crystal & symmetry & method & mean on-site force constant Φii of Ga [N/m] & mean on-site force constant Φii of Se [N/m] \\
\hline
tetragonal gallium sesquiselenide & #109 & r2SCAN+rVV10 & 162 & 132 \\